Calculated properties

We ran optB88-vdW//r2SCAN+rVV10 on the reaction C6H9* + H2O → hexyne + OH* at a full inhibitor layer of 3-hexyne (bound by hexyne → C6H9* + ½ H2; 3.2 per nm²) on pristine Ru(0001) (simulation cell cross-section 1.57 nm²) (remark: r2SCAN+rVV10 missed its lab check on layers' densities and losses) and found that its ΔE$_{rxn}$ (separated reactants → adsorbed products) is -0.51 eV, its energy of the separated products relative to the separated reactants is 1.82 eV, its overall reaction energy, separated reactants to separated products (annealed surface) is 1.55 eV and its byproduct desorption energy, E$_{des}$ is 2.33 eV.

We ran RPBE//rev-vdW-DF2 on the dissociation of adsorbed NH$_3$ into adsorbed NH$_2$ and H on (CH$_3$)$_3$CN-precovered Mo(110) (1.7 (CH$_3$)$_3$CN per nm²) (cell cross-section 1.75 nm^2) (remark: not checked against measurements) and found that its surface reaction energy ΔE, each adsorbate in its own cell is -0.74 eV.